First-principles data

r2SCAN meta-GGA predicts that Ba(BF₄)(PF₆) (P-62m) (remark: with most of the surface rearranged) has a degree of elongation of the equilibrium particle shape of 1.15, a degree of flatness of the equilibrium particle shape of 1, a surface area fraction of the dominant form on the equilibrium crystal shape of 49 %, a mean surface energy of the equilibrium morphology of 0.27 J/m^2, a formation energy of a 5 nm nanoparticle of -3.272 eV per atom and a Wadell sphericity of the Wulff polyhedron of 0.94.

r2SCAN meta-GGA gives Sc5Se3 (Pnma) a degree of elongation of the equilibrium particle shape of 1.26, a degree of flatness of the equilibrium particle shape of 1.05, a surface area fraction of the dominant form on the equilibrium crystal shape of 44 %, a mean surface energy of the equilibrium morphology of 0.782 J/m^2, a formation energy of a 5 nm nanoparticle of -1.118 eV per atom and a Wadell sphericity of the Wulff polyhedron of 0.92.

r2SCAN meta-GGA predicts that orthorhombic gadolinium manganite has a degree of elongation of the equilibrium particle shape of 1.04, a degree of flatness of the equilibrium particle shape of 1.096, a mean surface energy of the equilibrium morphology of 1.23 J/m^2, a formation energy of a 5 nm nanoparticle of -2.859 eV per atom and a Wadell sphericity of the Wulff polyhedron of 0.92.

r2SCAN meta-GGA predicts that Ba₃Nb₁₆O₂₃ (Cmmm) has a degree of elongation of the equilibrium particle shape of 1.21, a degree of flatness of the equilibrium particle shape of 1.49, a surface area fraction of the dominant form on the equilibrium crystal shape of 40 %, a mean surface energy of the equilibrium morphology of 1.182 J/m^2, a formation energy of a 5 nm nanoparticle of -2.492 eV per atom and a Wadell sphericity of the Wulff polyhedron of 0.84.

r2SCAN meta-GGA gives Ba₂TaO₄ (I4/mmm) a degree of elongation of the equilibrium particle shape of 1, a degree of flatness of the equilibrium particle shape of 1.78, a surface area fraction of the dominant form on the equilibrium crystal shape of 43 %, a mean surface energy of the equilibrium morphology of 0.613 J/m^2, a formation energy of a 5 nm nanoparticle of -2.965 eV per atom and a Wadell sphericity of the Wulff polyhedron of 0.87.

r2SCAN meta-GGA predicts that BiGaTeO₆ (P312) has a degree of elongation of the equilibrium particle shape of 1, a degree of flatness of the equilibrium particle shape of 1.17, a surface area fraction of the dominant form on the equilibrium crystal shape of 42 %, a mean surface energy of the equilibrium morphology of 0.91 J/m^2, a formation energy of a 5 nm nanoparticle of -1.394 eV per atom and a Wadell sphericity of the Wulff polyhedron of 0.932.

r2SCAN meta-GGA gives Ti₄NbNi₄P₄ (I4/m) a degree of elongation of the equilibrium particle shape of 1.03, a degree of flatness of the equilibrium particle shape of 1, a surface area fraction of the dominant form on the equilibrium crystal shape of 26 %, a mean surface energy of the equilibrium morphology of 2.11 J/m^2, a formation energy of a 5 nm nanoparticle of -0.854 eV per atom and a Wadell sphericity of the Wulff polyhedron of 0.96.

r2SCAN meta-GGA predicts that Zr₂Ir (I4/mcm) has a degree of elongation of the equilibrium particle shape of 1.06, a degree of flatness of the equilibrium particle shape of 1, a surface area fraction of the dominant form on the equilibrium crystal shape of 35.3 %, a mean surface energy of the equilibrium morphology of 1.91 J/m^2, a formation energy of a 5 nm nanoparticle of -0.432 eV per atom and a Wadell sphericity of the Wulff polyhedron of 0.97.

r2SCAN+D4 predicts that Pt₂Te₃ (R-3m) has a degree of elongation of the equilibrium particle shape of 1, a degree of flatness of the equilibrium particle shape of 3.8, a surface area fraction of the dominant form on the equilibrium crystal shape of 63 %, a mean surface energy of the equilibrium morphology of 0.45 J/m^2, a formation energy of a 5 nm nanoparticle of -0.305 eV per atom and a Wadell sphericity of the Wulff polyhedron of 0.69.

r2SCAN+rVV10 gives Y₅Bi₄Te (I4/m) a degree of elongation of the equilibrium particle shape of 1, a degree of flatness of the equilibrium particle shape of 1, a mean surface energy of the equilibrium morphology of 0.651 J/m^2, a formation energy of a 5 nm nanoparticle of -1.063 eV per atom and a Wadell sphericity of the Wulff polyhedron of 0.81.

r2SCAN meta-GGA predicts that ThCu₃ (Cmcm) has a degree of elongation of the equilibrium particle shape of 1.04, a degree of flatness of the equilibrium particle shape of 1.04, a surface area fraction of the dominant form on the equilibrium crystal shape of 35 %, a mean surface energy of the equilibrium morphology of 1.434 J/m^2, a formation energy of a 5 nm nanoparticle of 0.036 eV per atom and a Wadell sphericity of the Wulff polyhedron of 0.96.

r2SCAN+rVV10 predicts that Zn₅SeS₄ (I-4m2) has a degree of elongation of the equilibrium particle shape of 1, a degree of flatness of the equilibrium particle shape of 1.01, a surface area fraction of the dominant form on the equilibrium crystal shape of 66 %, a mean surface energy of the equilibrium morphology of 0.65 J/m^2, a formation energy of a 5 nm nanoparticle of -0.831 eV per atom and a Wadell sphericity of the Wulff polyhedron of 0.906.

r2SCAN+rVV10 gives Li₄Pd₂Sn (P1) a degree of elongation of the equilibrium particle shape of 1.06, a degree of flatness of the equilibrium particle shape of 1.04, a surface area fraction of the dominant form on the equilibrium crystal shape of 15 %, a mean surface energy of the equilibrium morphology of 0.932 J/m^2, a formation energy of a 5 nm nanoparticle of -0.320 eV per atom and a Wadell sphericity of the Wulff polyhedron of 0.95.

r2SCAN+rVV10 gives NdMnSi₂ (Cmcm) a degree of elongation of the equilibrium particle shape of 1.03, a degree of flatness of the equilibrium particle shape of 1.142, a surface area fraction of the dominant form on the equilibrium crystal shape of 41 %, a mean surface energy of the equilibrium morphology of 1.40 J/m^2, a formation energy of a 5 nm nanoparticle of -0.465 eV per atom and a Wadell sphericity of the Wulff polyhedron of 0.93.

r2SCAN meta-GGA predicts that Ti₃C₂As (P6₃/mmc) has a degree of elongation of the equilibrium particle shape of 1.01, a degree of flatness of the equilibrium particle shape of 1, a surface area fraction of the dominant form on the equilibrium crystal shape of 42.7 %, a mean surface energy of the equilibrium morphology of 1.80 J/m^2, a formation energy of a 5 nm nanoparticle of -0.831 eV per atom and a Wadell sphericity of the Wulff polyhedron of 0.91.

r2SCAN meta-GGA predicts that pyrite-type magnesium peroxide has a degree of elongation of the equilibrium particle shape of 1, a degree of flatness of the equilibrium particle shape of 1, a surface area fraction of the dominant form on the equilibrium crystal shape of 100 %, a mean surface energy of the equilibrium morphology of 1.05 J/m^2, a formation energy of a 5 nm nanoparticle of -1.798 eV per atom and a Wadell sphericity of the Wulff polyhedron of 0.806.

optB86b-vdW gives α-tin monosulfide (Pnma) a degree of elongation of the equilibrium particle shape of 1.22, a degree of flatness of the equilibrium particle shape of 1.228, a surface area fraction of the dominant form on the equilibrium crystal shape of 30 %, a mean surface energy of the equilibrium morphology of 0.39 J/m^2, a formation energy of a 5 nm nanoparticle of -0.460 eV per atom and a Wadell sphericity of the Wulff polyhedron of 0.91.

r2SCAN+rVV10 predicts that BaYCuS₃ (Cmcm) has a degree of elongation of the equilibrium particle shape of 1.1, a degree of flatness of the equilibrium particle shape of 1.045, a surface area fraction of the dominant form on the equilibrium crystal shape of 49 %, a mean surface energy of the equilibrium morphology of 0.71 J/m^2, a formation energy of a 5 nm nanoparticle of -1.876 eV per atom and a Wadell sphericity of the Wulff polyhedron of 0.89.

r2SCAN meta-GGA gives HfCd (P4/nmm) a degree of elongation of the equilibrium particle shape of 1, a degree of flatness of the equilibrium particle shape of 1.41, a surface area fraction of the dominant form on the equilibrium crystal shape of 38 %, a mean surface energy of the equilibrium morphology of 1.36 J/m^2, a formation energy of a 5 nm nanoparticle of 0.138 eV per atom and a Wadell sphericity of the Wulff polyhedron of 0.93.

r2SCAN meta-GGA predicts that Dy₃Sc₂Se₇ (C2/m) has a degree of elongation of the equilibrium particle shape of 1.02, a degree of flatness of the equilibrium particle shape of 1.154, a surface area fraction of the dominant form on the equilibrium crystal shape of 44 %, a mean surface energy of the equilibrium morphology of 0.57 J/m^2, a formation energy of a 5 nm nanoparticle of -1.969 eV per atom and a Wadell sphericity of the Wulff polyhedron of 0.89.

r2SCAN meta-GGA gives UCu₂Si₂ (I4/mmm) a degree of elongation of the equilibrium particle shape of 1, a degree of flatness of the equilibrium particle shape of 1.19, a mean surface energy of the equilibrium morphology of 1.575 J/m^2, a formation energy of a 5 nm nanoparticle of -0.233 eV per atom and a Wadell sphericity of the Wulff polyhedron of 0.94.

r2SCAN+rVV10 gives Ga₃AlO₆ (P-1) a degree of elongation of the equilibrium particle shape of 1.16, a degree of flatness of the equilibrium particle shape of 1.323, a surface area fraction of the dominant form on the equilibrium crystal shape of 39 %, a mean surface energy of the equilibrium morphology of 1.21 J/m^2, a formation energy of a 5 nm nanoparticle of -2.338 eV per atom and a Wadell sphericity of the Wulff polyhedron of 0.83.

r2SCAN meta-GGA gives Rb₂Tl₂V₂O₇ (P-3m1) a degree of elongation of the equilibrium particle shape of 1, a degree of flatness of the equilibrium particle shape of 1.13, a surface area fraction of the dominant form on the equilibrium crystal shape of 36 %, a mean surface energy of the equilibrium morphology of 0.28 J/m^2, a formation energy of a 5 nm nanoparticle of -2.158 eV per atom and a Wadell sphericity of the Wulff polyhedron of 0.906.

r2SCAN meta-GGA gives ilmenite-type NiMnO3 (R-3) a degree of elongation of the equilibrium particle shape of 1, a degree of flatness of the equilibrium particle shape of 1.56, a surface area fraction of the dominant form on the equilibrium crystal shape of 42 %, a mean surface energy of the equilibrium morphology of 1.397 J/m^2, a formation energy of a 5 nm nanoparticle of -1.638 eV per atom and a Wadell sphericity of the Wulff polyhedron of 0.91.